Calculated properties

CrSbO$_{5}$ (C2/c) by r²SCAN+U → avg. Bader vol. (Cr) 7.6 Å³, avg. Bader vol. (Sb) 9.0 Å³, avg. Bader vol. (O) 15.7 Å³
HfTa$_{5}$Mn$_{6}$ (Cmmm) by DFT-r2SCAN → 5d orbital population per Hf atom (occupied states) 3.2, hafnium 5d band centre (filled states only, Fermi level at zero) -2.30 eV, 5d orbital population per Ta atom (occupied states) 4.0, tantalum 5d band centre (filled states only, Fermi level at zero) -2.51 eV, 3d orbital population per Mn atom (occupied states) 6.0, manganese 3d band centre (filled states only, Fermi level at zero) -1.54 eV